First-principles data

crystal; symmetry; method; ΔE_mix vs. Cm Cd3ZnS3Te and Cm Cd3HgS3Te [meV per atom]
Cd6ZnHgS6Te2; P1; hybrid DFT (HSE06); -0.993